Simulation summary

With OFR2, we obtain for RbLiZnS2 (C2/c) (+1.5% biaxial strain in the (100) plane) a theoretical band gap of 2.89 eV.